DFT results

La6NiAl4SiO18 (space group I4/mmm) | HSE | net magnetic moment μ 0.00 μB/atom
Cu4MoO5 (space group P2), no spin | r²SCAN | average volume per atom 13.1 Å^3/atom
orthorhombic GaSn₂Sb (space group Pmm2) | r2SCAN+rVV10 | mass per unit volume 7.01 g/cm3 | formation energy ΔEcp relative to the most competing phases 212 meV/atom | cohesive energy per atom 3.08 eV atom⁻¹ | electronic DOS g(EF) 0.40 per eV per atom
tetragonal Nb₄CrC₄ (space group I4/m), (130) surface plane, no spin | GGA-PBEsol | E_surf 2.05 J m⁻²
hexagonal FeIr₂B (space group P-6m2) | r²SCAN | shear modulus 134 GPa | modulus of elasticity 345 GPa
orthorhombic NbMnP (space group Pnma) | r²SCAN | average volume per atom 13.5 Å^3/atom
triclinic CoPtGa₂O₆ (space group P-1) | r2SCAN+U | average volume per atom 11.0 Å^3/atom
orthorhombic CrSI (space group Pmmn) | r2SCAN+rVV10 (remark: the magnetic order is undecided) | largest atomic magnetic moment 2.80 μB | μ0M 0.46 T | ferromagnetic stabilization energy relative to the lowest competing magnetic order 0.0 meV per magnetic atom
brownmillerite-type dicalcium aluminate | r²SCAN | formation energy per atom -3.31 eV atom⁻¹; vs observed: Ca2Al2O5 (phase not stated): formation enthalpy = -3.41 eV/atom (298 K)
tetragonal LiInGe₂P₄ (space group I-4), light: 520, lifetime: 1, gap: HSE06, bands: semilocal | a photovoltaic cell's simulation (drift-diffusion, with HSE06's gap and AMSET on r2SCAN's bands) | PCE under a 520 nm laser 50.1 % | open-circuit voltage under 520 nm laser illumination 1.43 V | Jsc/Pin (520 nm laser) 403 mA/W | FF under 520 nm laser irradiation 87 %
ScGa2CrSe6 (space group P21/c) | r2SCAN+rVV10 | average volume per atom 24.6 Å^3/atom
orthorhombic RbNaCoMnSe₃ (space group P2₁2₁2₁) | HSE | average volume per atom 27.5 Å^3/atom